Task: estimate the PBE0-D3(BJ)//ωB97X-D3(BJ) result for gaseous GeMe(OMe)2 (name: dimethoxo(methyl)germanium) (remark: not checked against measurements).
Answer: first vertical ionization energy 7.80 eV, adiabatic IE 6.61 eV, VEA 1.08 eV, adiabatic electron affinity 1.89 eV and vertical detachment energy of the anion 2.51 eV

Task: estimate the PBE0-D3(BJ)//ωB97X-D3(BJ) result for gaseous SiPh(OMe) (name: methoxo(phenyl)silicon) (remark: not checked against measurements).
Answer: first vertical ionization energy 8.00 eV, adiabatic IE 7.52 eV, VEA 0.52 eV, adiabatic electron affinity 0.69 eV and vertical detachment energy of the anion 0.79 eV

Q: What does B2GP-PLYP-D3(BJ)//ωB97X-D3(BJ) give for gaseous SOF2 (name: thionyl fluoride) (remark: not checked against measurements)?
A: The first vertical ionization energy is 12.74 eV, the adiabatic IE is 12.22 eV and the vertical detachment energy of the anion is 3.49 eV.

Q: What does PBE0-D3(BJ)//ωB97X-D3(BJ) give for gaseous Al(Me-amd) (name: (N,N'-dimethylacetamidinato)aluminium) (remark: not checked against measurements)?
A: The first vertical ionization energy is 6.76 eV and the adiabatic IE is 6.44 eV.